{"compound": "Ca2Rh3As", "space_group": "R-3m", "method": "HSE", "density of states within about 0.4 eV of the Fermi level [states/eV per atom]": 0.379}
{"compound": "Sn3GeS4Se2Te2", "space_group": "Cm", "method": "DFT-LDA", "density of states within about 0.4 eV of the Fermi level [states/eV per atom]": 0.146}
{"compound": "Mo6IrPt", "space_group": "Pm-3", "system": "Fe substituting for Ir, 1 in 4", "method": "r²SCAN", "density of states within about 0.4 eV of the Fermi level [states/eV per atom]": 0.939, "spin polarisation near the Fermi level [%]": -1.45, "net spin moment of the cell [μB]": 3.457, "largest spin moment on one atom [μB]": 2.824}
{"compound": "PuPd5Al2", "space_group": "C2/m", "method": "HSE", "density of states within about 0.4 eV of the Fermi level [states/eV per atom]": 0.210, "largest spin moment on one atom [μB]": 4.757}
{"compound": "Ta2TiPt2Se10", "space_group": "P1", "method": "HSE06+D3(BJ)", "density of states within about 0.4 eV of the Fermi level [states/eV per atom]": 0.229}
{"compound": "HfAgZn", "space_group": "P-62m", "system": "neutral Ag vacancy (next to 2 Ag, 6 Hf and 3 Zn), 27-atom cell", "method": "r2SCAN+SOC", "density of states within about 0.4 eV of the Fermi level [states/eV per atom]": 0.638}
{"compound": "Nb2Cr3Co", "space_group": "R-3m", "system": "Cu_Co defect, sublattice concentration 1/4", "method": "GGA-PBEsol", "density of states within about 0.4 eV of the Fermi level [states/eV per atom]": 1.234}
{"compound": "Ca2Pd3Ga", "space_group": "R-3m", "system": "neutral Ga_Pd defect, supercell size: 24 atoms", "method": "HSE", "density of states within about 0.4 eV of the Fermi level [states/eV per atom]": 0.325}
{"compound": "BaPd5Ga2", "space_group": "Immm", "system": "Au substituting for Pd (9-fold site), 1 in 20", "method": "GGA-PBEsol", "density of states within about 0.4 eV of the Fermi level [states/eV per atom]": 0.347}
{"compound": "Hf3Pd4", "space_group": "R-3", "method": "HSE", "density of states within about 0.4 eV of the Fermi level [states/eV per atom]": 0.447}
{"compound": "IrPt3", "space_group": "Pm-3m", "method": "GGA-PBEsol", "density of states within about 0.4 eV of the Fermi level [states/eV per atom]": 1.400}
{"compound": "MnZnFe4O8", "space_group": "F-43m", "system": "Pt substituting for Fe, 1 in 8", "method": "MS0", "remark": "doubtful: the average over energy may be far from the value at the Fermi level itself, and can even change the other way", "density of states within about 0.4 eV of the Fermi level [states/eV per atom]": 0.253, "spin polarisation near the Fermi level [%]": -39.85}
{"compound": "A15 V3Pd", "system": "Ti_Pd defect, sublattice concentration 1/8", "method": "r²SCAN", "density of states within about 0.4 eV of the Fermi level [states/eV per atom]": 1.146}
{"compound": "MgLa9Sn2", "space_group": "P4/mmm", "system": "neutral V_Sn defect, supercell size: 24 atoms", "method": "GGA-PBEsol", "remark": "doubtful: the average over energy may be far from the value at the Fermi level itself, and can even change the other way", "density of states within about 0.4 eV of the Fermi level [states/eV per atom]": 1.372}
{"compound": "PdAu3", "space_group": "P6_3/mmc", "method": "r²SCAN", "remark": "doubtful", "density of states within about 0.4 eV of the Fermi level [states/eV per atom]": 0.330}
{"compound": "rock-salt plutonium monobismuthide", "system": "La_Pu defect, sublattice concentration 1/16", "method": "DFT-LDA", "density of states within about 0.4 eV of the Fermi level [states/eV per atom]": 3.813, "spin polarisation near the Fermi level [%]": 92.73, "net spin moment of the cell [μB]": 75.95, "largest spin moment on one atom [μB]": 4.934}